NiCoCaSi2 [I-4m2], (100)-oriented surface, 5.8 Å thick
functional: HSE
remark: doubtful: it includes the strain energy of another functional's geometry
specific surface energy: 1.59 J/m^2

CuLi5O4 [P-1], (100)-oriented surface, 9.9 Å thick
functional: SevenNet-0 (machine-learned potential)
specific surface energy: 0.49 J/m^2

Al2BaTe4 [P4/nbm], (101)-oriented surface, 7.8 Å thick
functional: WC
remark: doubtful: it includes the strain energy of another functional's geometry
specific surface energy: 0.53 J/m^2

IrB [P4/nmm], (100)-oriented surface, 4.3 Å thick
functional: HISS
remark: doubtful: it includes the strain energy of another functional's geometry
specific surface energy: 2.72 J/m^2